{"compound": "thortveitite-type V2Zn2O7", "system": "(010) plane strained biaxially by +3%", "method": "mBJ", "remark": "doubtful", "hole mass (harmonic mean over directions) [m_e]": 1.632}
{"compound": "MgPbHfTiO6", "space_group": "Amm2", "system": "at 6 GPa", "method": "optB88-vdW", "hole mass (harmonic mean over directions) [m_e]": 0.661}
{"compound": "ZrHf2S2Se4", "system": "2D form, uniaxial ΔL/L0 = +1.5% along the in-plane direction orthogonal to a shortest lattice vector", "method": "DFT-LDA", "hole mass (harmonic mean over directions) [m_e]": 0.191}
{"compound": "PbSiC2", "space_group": "P-4m2", "method": "r2SCAN+rVV10", "hole mass (harmonic mean over directions) [m_e]": 0.248}
{"compound": "ordered MgSi0.5Ge0.5O3", "space_group": "R3", "method": "DFT (PBEsol)", "hole mass (harmonic mean over directions) [m_e]": 2.190}
{"compound": "Al4PAs3", "space_group": "Cm", "system": "on the lattice of Ga4PAs3", "method": "PBE+D3(BJ)", "hole mass (harmonic mean over directions) [m_e]": 0.268}
{"compound": "ordered Mg0.5Hg0.5S", "space_group": "P-4m2", "method": "PBEsol+D3(BJ)", "hole mass (harmonic mean over directions) [m_e]": 0.358}
{"compound": "AlB4N5", "space_group": "Cm", "method": "DFT-LDA", "remark": "doubtful", "hole mass (harmonic mean over directions) [m_e]": 1.067}
{"compound": "InLiO2", "space_group": "P63/mmc", "method": "r2SCAN meta-GGA", "remark": "doubtful", "hole mass (harmonic mean over directions) [m_e]": 1.825}
{"compound": "CdZrO2Br2", "space_group": "P4mm", "system": "at 1 GPa", "method": "DFT-LDA", "remark": "doubtful", "hole mass (harmonic mean over directions) [m_e]": 1.316}
{"compound": "double perovskite YNaCs2Cl6", "method": "r2SCAN meta-GGA", "remark": "doubtful", "hole mass (harmonic mean over directions) [m_e]": 1.788}
{"compound": "TiSiC2", "space_group": "Cm", "system": "under 3 GPa pressure", "method": "DFT (PBE)", "hole mass (harmonic mean over directions) [m_e]": 0.831}